Computed values

According to CCSD(T) with measured sublimation enthalpies and rev-vdW-DF2's formation energy of the solid, the net deposition reaction TiI4 (g) + 4 SiH2Cl2 (g) -> TiSi2 (s) + 2 SiI2 (g) + 8 HCl (g) has a reaction enthalpy ΔH at T = 298 K of 8.36 eV. At the ωB97M-V with measured sublimation enthalpies level, the reaction WO2Cl2(g) + 3/2 N2H4(g) → W(s) + 3/2 N2(g) + 2 HCl(g) + 2 H2O(g) (remark: this method missed its lab check) shows a reaction enthalpy ΔH at T = 298 K of -1.38 eV. According to ωB97M-V with measured sublimation enthalpies and rev-vdW-DF2's formation energy of the solid, the reaction 5 MoOCl4(g) + 8 SiH3N(CH3)2(g) → Mo5Si3(s) + 5 SiCl4(g) + 3 CH3NCH2(g) + 5 HCN(g) + 5 CO(g) + 26 H2(g) (remark: this method missed its lab check) has a reaction enthalpy ΔH at T = 298 K of -4.21 eV. According to ωB97M-V with measured sublimation enthalpies, the reaction Ir(CH2CHCH2)(CO)3(g) + 3 O2(g) → Ir(s) + 3 CO2(g) + 3 CO(g) + 5/2 H2(g) (remark: this method missed its lab check) has a reaction enthalpy ΔH at T = 298 K of -11.54 eV. At the ωB97M(2) with measured sublimation enthalpies and rev-vdW-DF2's formation energy of the solid level, the reaction Rh(CH2CHCH2)3(g) + AlH(CH3)2(g) → RhAl(s) + 11/3 CH3CHCH2(g) (remark: the same calculation in ωB97M-V missed its lab check) shows a reaction enthalpy ΔH at T = 298 K of -3.69 eV. According to ωB97M(2) with measured sublimation enthalpies and rev-vdW-DF2's formation energy of the solid, the reaction Co(acac)3(g) + 2 SiHCl3(g) + 21/2 H2(g) → CoSi2(s) + 2 CH3CCH(g) + 9/2 C2H4(g) + 6 HCl(g) + 6 H2O(g) (acac: acetylacetonate) (remark: the same calculation in ωB97M-V missed its lab check) has a reaction enthalpy ΔH at T = 298 K of 7.13 eV. At the CCSD(T) with measured sublimation enthalpies and rev-vdW-DF2's formation energy of the solid level, the reaction MoCl5(g) + 9/2 SiH3N(CH3)2(g) → MoSi2(s) + 9/2 CH3NCH2(g) + 5/2 SiCl2(g) + 9 H2(g) shows a reaction enthalpy ΔH at T = 298 K of 3.09 eV. According to CCSD(T) with measured sublimation enthalpies, the reaction Rh(C2H4)2(acac)(g) + 43/6 O3(g) → Rh(s) + 7 CO2(g) + 2 CO(g) + 15/2 H2O(g) (acac: acetylacetonate) has a reaction enthalpy ΔH at T = 298 K of -58.08 eV. At the ωB97M-V with measured sublimation enthalpies level, the reaction MoCp(CO)2(NO)(g) + 1/2 CH3CH(CH3)OH(g) → Mo(s) + 1/2 CpH(g) + 1/2 CH3C(CH3)O(g) + 5/8 CH2CHCCH(g) + 3/2 CO2(g) + 1/2 HCN(g) + 1/4 N2(g) (remark: this method missed its lab check) shows a reaction enthalpy ΔH at T = 298 K of -0.98 eV. At the ωB97M(2) with measured sublimation enthalpies level, the balanced reaction Ni(CH2CHCH2)2(g) + 12 N2O(g) ⟶ Ni(s) + 12 N2(g) + 5 H2(g) + 6 CO2(g) (remark: the same calculation in ωB97M-V missed its lab check) shows a reaction enthalpy ΔH at T = 298 K of -35.52 eV. At the ωB97M-V with measured sublimation enthalpies and rev-vdW-DF2's formation energy of the solid level, the reaction NiCl2(g) + 3 SiH2I2(g) → NiSi(s) + 1/2 SiCl4(g) + 3/2 SiI4(g) + 3 H2(g) (remark: this method missed its lab check) shows a reaction enthalpy ΔH at T = 298 K of -3.93 eV. According to ωB97M(2) with measured sublimation enthalpies, the reaction Pt(MeCp)(CH3)3(g) + CH3CH(CH3)OH(g) → Pt(s) + cyclo[C(CH2)CHCHCHCH](g) + CH3C(CH3)O(g) + 3 CH4(g) (remark: the same calculation in ωB97M-V missed its lab check) has a reaction enthalpy ΔH at T = 298 K of -1.24 eV. According to CCSD(T) with measured sublimation enthalpies and rev-vdW-DF2's formation energy of the solid, the reaction TaH3Cp2(g) + 2/3 Si3H8(g) → TaSi2(s) + 2 CpH(g) + 19/6 H2(g) has a reaction enthalpy ΔH at T = 298 K of -0.93 eV. At the ωB97M-V with measured sublimation enthalpies level, the reaction Ru(PhEt)(chd)(g) + 16 H2O(g) → Ru(s) + C6H6(g) + 8 CO2(g) + 22 H2(g) (PhEt: ethylbenzene, chd: 1,3-cyclohexadiene) (remark: this method missed its lab check) shows a reaction enthalpy ΔH at T = 298 K of 6.35 eV. According to ωB97M-V with measured sublimation enthalpies, the reaction Cu(hfac)2(g) + 16 O3(g) + 5 H2(g) → Cu(s) + 10 CO2(g) + 16 O2(g) + 12 HF(g) (hfac: hexafluoroacetylacetonate) (remark: this method missed its lab check) has a reaction enthalpy ΔH at T = 298 K of -70.87 eV. According to CCSD(T) with measured sublimation enthalpies and rev-vdW-DF2's formation energy of the solid, the reaction WOF4(g) + 4 SiH3CH3(g) → WSi2(s) + 2 SiF2(g) + CO(g) + 15/2 H2(g) + 3 CH3(g) has a reaction enthalpy ΔH at T = 298 K of 5.96 eV.